At the HSE06-D3(BJ)//r2SCAN+rVV10 level, the reaction Zr(CF3COO)4* → Zr vacancy + Zr(CF3COO)4(g) at a top Zr atom (originally bonded to 6 F; already out on the surface, 6.4 Å from its lattice site) on fluorinated monoclinic ZrO2(-111), with 18.0 F per nm² (in a rebuilt form of the surface, 1.33 nm² cell) (remark: not checked against measurements; crowded by its periodic images; includes a rearrangement of the surface; the surface has many rebuilt forms, and lower ones may exist; the surface is metastable, as it has a lower form) shows a desorption energy of the volatile etch product of 4.70 eV.